We ran r2SCAN+rVV10 on acetone adsorbed on amorphous SiO2 with 4.1 Si-CH3 per nm² (adsorbed without dissociation, 0.69/nm²) (remark: one small patch, and a learned potential made the glass; at best metastable, as a reacted form is lower in r2SCAN+rVV10) and found that its net QTAIM charge of the adsorbate is 0.00 e and its shift in the local vacuum level above the surface upon adsorption is -0.15 eV. When atomic F on free-standing single-layer MoS2 (coverage of 0.72 nm⁻²) is calculated with r2SCAN+rVV10, the net QTAIM charge of the adsorbate is -0.53 e, the shift in the local vacuum level above the surface upon adsorption is 0.27 eV and the magnitude of the net Hirshfeld spin moment on the adsorbate is 0.27 μB. When CH3N/CoAl(110) with mixed Al/Co termination is calculated with rev-vdW-DF2, the net atoms-in-molecules (AIM) charge of the adsorbate is -1.00 e, the ΔΦ upon adsorption (1 adsorbate per 0.91 nm²) is -0.32 eV and the highest unscaled harmonic adsorbate frequency ω_max is 2957 cm⁻¹. We ran r2SCAN+rVV10 on InMe3 adsorbed on AlN(0001), with NH2 on three in four of the top Al atoms and NH3 on the rest (coverage 1.00 per nm², intact) (remark: the slab has an unscreened polarization field) and found that its net QTAIM charge of the adsorbate is -0.08 e and its shift in the local vacuum level above the surface upon adsorption is 0.78 eV. We ran rev-vdW-DF2 on SiN adsorbed on Al-terminated Al3Ti(110) and found that its net atoms-in-molecules (AIM) charge of the adsorbate is -2.29 e, its ΔΦ upon adsorption (1 adsorbate per 1.4 nm²) is 0.11 eV and its highest unscaled harmonic adsorbate frequency ω_max is 723 cm⁻¹. When Al(CH3CH(CH2)CH3)Cl adsorbed on Al-terminated θ-CuAl2(001) is calculated with rev-vdW-DF2, the net atoms-in-molecules (AIM) charge of the adsorbate is 0.00 e, the ΔΦ upon adsorption (1 adsorbate per 1.46 nm²) is 0.05 eV and the highest unscaled harmonic adsorbate frequency ω_max is 2996 cm⁻¹. We ran r2SCAN+rVV10 on SiMeCl3 adsorbed on TiN(111), with a full layer of NH in the places of the next N (adsorbed without dissociation, 1.08/nm²) (remark: an idealized termination) and found that its net QTAIM charge of the adsorbate is -0.01 e and its Δφ upon adsorption is 0.35 eV. When atomic O adsorbed on Mo(110) precovered with 8.9 Cl per nm² (1.12 nm² cell) is calculated with rev-vdW-DF2 (remark: the layer rearranges into a higher form than its reference, and a lower one may exist), the net atoms-in-molecules (AIM) charge of the adsorbate is -1.03 e, the work function shift upon adsorption is 0.05 eV and the highest unscaled harmonic adsorbate frequency ω_max is 529 cm⁻¹. When TaF5/W(110), clean surface (adsorbed without dissociation, 0.88/nm²) is calculated with r2SCAN+rVV10 (remark: at best metastable, as a reacted form is lower in r2SCAN+rVV10), the net QTAIM charge of the adsorbate is -1.02 e and the Δφ upon adsorption is 0.57 eV. When HfCp2Cl2 adsorbed on amorphous Si3N4 with 4.3 NH2 and 4.3 NH per nm² (adsorbed without dissociation, 0.86/nm²) is calculated with r2SCAN+rVV10 (remark: one small patch, and a learned potential made the glass; the surface is metastable, as it has a lower form), the net QTAIM charge of the adsorbate is -0.02 e and the shift in the local vacuum level above the surface upon adsorption is 0.51 eV. When SiOCH(CH3)2 on Si-terminated C54-TiSi2(111) is calculated with rev-vdW-DF2, the net atoms-in-molecules (AIM) charge of the adsorbate is -0.21 e, the ΔΦ upon adsorption (1 adsorbate per 1.36 nm²) is -0.31 eV and the highest unscaled harmonic adsorbate frequency ω_max is 3022 cm⁻¹. When CH3CCH2 adsorbed on Si-terminated t-WSi2(112) is calculated with rev-vdW-DF2, the net atoms-in-molecules (AIM) charge of the adsorbate is -0.66 e, the ΔΦ upon adsorption (1 adsorbate per 1.24 nm²) is -0.23 eV and the highest unscaled harmonic adsorbate frequency ω_max is 3088 cm⁻¹.